LiNi3O4 [C2/m]
functional: Boltzmann equation in the hybrid HSE06
relative coherence contribution to the lattice thermal conductivity at room temperature (BTE, HSE06): 6.98 %
average phonon linewidth-to-frequency ratio at room temperature from the Boltzmann transport equation with HSE06: 2.20 %

wurtzite-stannite Cu₂MgSiSe₄
functional: Boltzmann equation in the hybrid HSE06
relative coherence contribution to the lattice thermal conductivity at room temperature (BTE, HSE06): 4.12 %
κ_L anisotropy (max/min) at room temperature from the HSE06 phonon BTE: 1.28
smallest eigenvalue of κ_lat (HSE06, phonon BTE, T = 300 K): 2.80 W/(m·K)
average phonon linewidth-to-frequency ratio at room temperature from the Boltzmann transport equation with HSE06: 2.60 %
average lattice thermal conductivity at room temperature (HSE06): 3.27 W/(m·K)

Cr3(P2O7)2 [P-1]
functional: Boltzmann equation in the hybrid HSE06
relative coherence contribution to the lattice thermal conductivity at room temperature (BTE, HSE06): 6.78 %
average phonon linewidth-to-frequency ratio at room temperature from the Boltzmann transport equation with HSE06: 1.14 %

Sc₇Au₂Te₂ [#44]
functional: Boltzmann equation in the hybrid HSE06
relative coherence contribution to the lattice thermal conductivity at room temperature (BTE, HSE06): 5.65 %
mean fractional phonon linewidth ⟨Γ/ω⟩ at room temperature from HSE06: 2.1 %

Y₄Zr₃O₁₂ [#2]
functional: Boltzmann equation in the hybrid HSE06
relative coherence contribution to the lattice thermal conductivity at room temperature (BTE, HSE06): 9.47 %
κ_L anisotropy (max/min) at room temperature from the HSE06 phonon BTE: 1.34
smallest eigenvalue of κ_lat (HSE06, phonon BTE, T = 300 K): 5.34 W/(m·K)
average phonon linewidth-to-frequency ratio at room temperature from the Boltzmann transport equation with HSE06: 2.16 %
average lattice thermal conductivity at room temperature (HSE06): 6.2 W/(m·K)

Y₂O₃ [#167]
functional: Boltzmann equation in the hybrid HSE06
relative coherence contribution to the lattice thermal conductivity at room temperature (BTE, HSE06): 2.67 %
κ_L anisotropy (max/min) at room temperature from the HSE06 phonon BTE: 1.07
smallest eigenvalue of the HSE06 κ_l tensor at room temperature: 12.2 W/(m·K)
average phonon linewidth-to-frequency ratio at room temperature from the Boltzmann transport equation with HSE06: 1.67 %
direction-averaged lattice thermal conductivity κ_lat at room temperature from the HSE06 phonon BTE: 12.72 W/(m·K)
expt.: Y2O3 (cubic, Ia-3): thermal conductivity = 13.4 W/(m K) (single crystal)

YAlN₂ [#26]
functional: Boltzmann equation in the hybrid HSE06
relative coherence contribution to the lattice thermal conductivity at room temperature (BTE, HSE06): 0.62 %
κ_L anisotropy (max/min) at room temperature from the HSE06 phonon BTE: 2.54
smallest eigenvalue of κ_lat (HSE06, phonon BTE, T = 300 K): 12.16 W/(m·K)
average phonon linewidth-to-frequency ratio at room temperature from the Boltzmann transport equation with HSE06: 1.00 %
average lattice thermal conductivity at room temperature (HSE06): 21.7 W/(m·K)

MgB4 [Pnma]
functional: Boltzmann equation in the hybrid HSE06
relative coherence contribution to the lattice thermal conductivity at room temperature (BTE, HSE06): 3.62 %
κ_L anisotropy (max/min) at room temperature from the HSE06 phonon BTE: 1.35
smallest eigenvalue of κ_lat (HSE06, phonon BTE, T = 300 K): 13.16 W/(m·K)
average phonon linewidth-to-frequency ratio at room temperature from the Boltzmann transport equation with HSE06: 1.07 %
average lattice thermal conductivity at room temperature (HSE06): 15.0 W/(m·K)

Li2CdSnS4 [Pmn21]
functional: Boltzmann equation in the hybrid HSE06
relative coherence contribution to the lattice thermal conductivity at room temperature (BTE, HSE06): 1.87 %
κ_L anisotropy (max/min) at room temperature from the HSE06 phonon BTE: 2.31
smallest eigenvalue of κ_lat (HSE06, phonon BTE, T = 300 K): 3.53 W/(m·K)
average phonon linewidth-to-frequency ratio at room temperature from the Boltzmann transport equation with HSE06: 1.37 %
average lattice thermal conductivity at room temperature (HSE06): 5.96 W/(m·K)

Cu₃V₂O₈ [#2]
functional: Boltzmann equation in the hybrid HSE06
relative coherence contribution to the lattice thermal conductivity at room temperature (BTE, HSE06): 4.55 %
mean fractional phonon linewidth ⟨Γ/ω⟩ at room temperature from HSE06: 1.9 %

monoclinic HfO₂ [#14]
functional: Boltzmann equation in the hybrid HSE06
relative coherence contribution to the lattice thermal conductivity at room temperature (BTE, HSE06): 2.89 %
κ_L anisotropy (max/min) at room temperature from the HSE06 phonon BTE: 1.22
smallest eigenvalue of κ_lat (HSE06, phonon BTE, T = 300 K): 10.44 W/(m·K)
average phonon linewidth-to-frequency ratio at room temperature from the Boltzmann transport equation with HSE06: 1.43 %
direction-averaged lattice thermal conductivity κ_lat at room temperature from the HSE06 phonon BTE: 11.96 W/(m·K)
isotropically averaged κ_ph for 20 nm grains at room temperature at the HSE06 level: 5.11 W/(m·K)
expt.: thermal conductivity = 1.14 W/(m K) (monoclinic)

Hg₂ZnTe₃ [#9]
functional: Boltzmann equation in the hybrid HSE06
relative coherence contribution to the lattice thermal conductivity at room temperature (BTE, HSE06): 7.23 %
κ_L anisotropy (max/min) at room temperature from the HSE06 phonon BTE: 1.33
smallest eigenvalue of κ_lat (HSE06, phonon BTE, T = 300 K): 1.02 W/(m·K)
mean fractional phonon linewidth ⟨Γ/ω⟩ at room temperature from HSE06: 4.8 %
direction-averaged lattice thermal conductivity κ_lat at room temperature from the HSE06 phonon BTE: 1.18 W/(m·K)

AgZn₂InS₄ [#121]
functional: Boltzmann equation in the hybrid HSE06
relative coherence contribution to the lattice thermal conductivity at room temperature (BTE, HSE06): 1.94 %
κ_L anisotropy (max/min) at room temperature from the HSE06 phonon BTE: 1.05
smallest eigenvalue of κ_lat (HSE06, phonon BTE, T = 300 K): 4.79 W/(m·K)
average phonon linewidth-to-frequency ratio at room temperature from the Boltzmann transport equation with HSE06: 1.45 %
direction-averaged lattice thermal conductivity κ_lat at room temperature from the HSE06 phonon BTE: 4.95 W/(m·K)
isotropically averaged κ_ph for 20 nm grains at room temperature at the HSE06 level: 1.43 W/(m·K)

FeO [#15]
functional: Boltzmann equation in the hybrid HSE06
relative coherence contribution to the lattice thermal conductivity at room temperature (BTE, HSE06): 4.43 %
average phonon linewidth-to-frequency ratio at room temperature from the Boltzmann transport equation with HSE06: 4.09 %

Mg4CdSe5 [R3m]
functional: Boltzmann equation in the hybrid HSE06
relative coherence contribution to the lattice thermal conductivity at room temperature (BTE, HSE06): 1.15 %
κ_L anisotropy (max/min) at room temperature from the HSE06 phonon BTE: 2.22
smallest eigenvalue of κ_lat (HSE06, phonon BTE, T = 300 K): 5.39 W/(m·K)
average phonon linewidth-to-frequency ratio at room temperature from the Boltzmann transport equation with HSE06: 1.01 %
average lattice thermal conductivity at room temperature (HSE06): 9.8 W/(m·K)

Cd₄TeS₃ [#160]
functional: Boltzmann equation in the hybrid HSE06
relative coherence contribution to the lattice thermal conductivity at room temperature (BTE, HSE06): 2.00 %
κ_L anisotropy (max/min) at room temperature from the HSE06 phonon BTE: 1.22
smallest eigenvalue of κ_lat (HSE06, phonon BTE, T = 300 K): 4.66 W/(m·K)
mean fractional phonon linewidth ⟨Γ/ω⟩ at room temperature from HSE06: 1.4 %
direction-averaged lattice thermal conductivity κ_lat at room temperature from the HSE06 phonon BTE: 5.35 W/(m·K)